Calculated properties

BEEF-vdW run on BaGaAlTe₄ (100) (P4/nbm), d_slab = 4.2 Å finished: surface energy = 0.25 J/m²
HSE run on Cd8SSe2Te5 (Pmm2), Sb substituting for Te (site 1 of 3), 1 in 10 (remark: doubtful) finished: calculated maximum gap around the Fermi energy = 0.735 eV
BLYP run on CaLaY₂In₈ (R3m) finished: DOS within ~0.4 eV of EF = 0.611 states/eV per atom
r2SCAN+SOC run on Pb5SSe3Te (Cm) finished: calculated minimum direct band gap = 0.171 eV
SevenNet-l3i5 (machine-learned potential) run on SrRuPb₂O₆ (P2₁/c) finished: Hill shear modulus = 29.36 GPa, aggregate Young's modulus Y (VRH) = 77.76 GPa, Poisson's ratio from the Hill-averaged bulk and shear moduli = 0.324, longitudinal sound speed in the polycrystalline material = 3.870 km/s, speed of sound (shear waves, polycrystal) = 1.974 km/s, ΘD (elastic) = 264.6 K
r²SCAN run on LaPd6Sb (P4/mmm) finished: DOS within ~0.4 eV of EF = 0.358 states/eV per atom
MACE-MPA-0 (machine-learned potential) run on Y2Pd6Sb3 (P-62m), (10-10) surface, 6.6 Å film finished: surface energy = 0.92 J/m²
HSE run on LaNiCuAl₂ (P4/nmm) finished: calculated electronic band gap = 0.00 eV
LDA run on Pd₆Cu₅Ge, (010)-oriented film, approximately 13 Å thick, indexed in the unit cell of the ordered structure finished: DOS within ~0.2 eV of EF = 0.308 states/eV per atom
vdW-DF-cx run on BaZnTiSe4 (P4/nbm), (100) surface, 4.1 Å film finished: valence band maximum below the vacuum level = 5.46 eV
GGA-PBEsol run on TiRu₂Ni₃Al₄, (110)-oriented film, ~8 Å thick, outermost Al replaced by Pt finished: mean nearest-neighbour distance = 2.455 angstrom, thickness t measured between outermost atomic centres = 6.569 angstrom, separation between a replacement atom and the closest atom in the rest of the thin film = 2.481 angstrom
HSE06+D3(BJ) run on Ga₈TeSe₅S₂ (Pm), Ga-site Ge (site 1 of 8), sublattice concentration 1/32 (remark: doubtful: it includes the strain energy of another functional's geometry) finished: substitution energy = 2.23 eV
r2SCAN+SOC run on Ti₃Pt₄Si₄ (C2/m), Si-site Sn (next to 6 Pt and 3 Ti), sublattice concentration 1/12 finished: substitution energy = 1.77 eV
r²SCAN run on LaFeSi₂ (Cmcm) finished: cell parameter a = 4.161 angstrom, unit cell dimension b = 17.17 angstrom, lattice parameter c = 4.039 angstrom, ρ = 5.774 g cm⁻³, mean nearest-neighbour distance = 2.511 angstrom, smallest interatomic separation = 2.251 angstrom
GGA-PBEsol run on CrPd₃Au (001) (C2/c), d_slab = 6.8 Å (remark: not the ground state) finished: surface energy = 1.56 J/m²
r²SCAN run on Sn₃Si₂ (Imma) finished: cell parameter a = 4.274 angstrom, unit cell dimension b = 4.330 angstrom, lattice parameter c = 30.86 angstrom